Calculated properties

Calculations on Ru2CoNi2Al5 (space group P4mm) with r²SCAN yield a formation energy of -0.69 eV per atom.

With MACE-MPA-0 (machine-learned potential), we obtain for BaAlAs2O8 (space group P-3m1) a formation energy of -2.02 eV per atom.

With r²SCAN, we obtain for HfO2 (space group Pbcn) a formation energy of -3.90 eV per atom. When HfO2 (phase not stated) is measured, the formation enthalpy is -273.6 kcal/mol, or -3.955 eV/atom (298.15 K, combustion calorimetry).

With WC, we obtain for MgTi2Mo (space group P4/mmm) (remark: doubtful: it includes the strain energy of another functional's geometry) a formation energy of -0.02 eV per atom.

With GGA-PBEsol, we obtain for Zr2NiIr3 (space group R-3m) a formation energy of -0.69 eV per atom.

With rMS-RPBEl, we obtain for K3NbO2SeS (space group Cm) a formation energy of -1.71 eV per atom.

Calculations on ZrSnO4 (space group C2/c) with OFR2 (remark: doubtful: it includes the strain energy of another functional's geometry) yield a formation energy of -2.61 eV per atom.

Calculations on ordered Si2.5Ge1.5C (space group Cm) with r²SCAN yield a formation energy of 0.23 eV per atom.

Calculations on Na2TiTeO6 (space group R3) with r²SCAN yield a formation energy of -2.19 eV per atom.

Calculations on BaReF6 (space group R-3m) with HSE06 yield a formation energy of -3.01 eV per atom.

With HSE06+D3(BJ), we obtain for Ag2Au2As3PO8 (space group Pm) (remark: doubtful: it includes the strain energy of another functional's geometry) a formation energy of -0.74 eV per atom.

Calculations on TiRh5 (space group Cmmm) with GGA-PBEsol yield a formation energy of -0.41 eV per atom.